Computed values

With optB88-vdW//rev-vdW-DF2, we obtain for the CH2N–NiSi(010) adsorption system (nickel/silicon surface termination, Miller indices in the b < a < c setting) (remark: the same calculation in rev-vdW-DF2 missed its lab check) a formation energy (against CH4(g), NH3(g) and H2(g)) of 0.83 eV.

With r²SCAN+rVV10//rev-vdW-DF2, we obtain for CHCHCCH adsorbed on Ru(10-11) (remark: the same calculation in rev-vdW-DF2 missed its lab check) a formation energy (against CH4(g) and H2(g)) of 3.26 eV.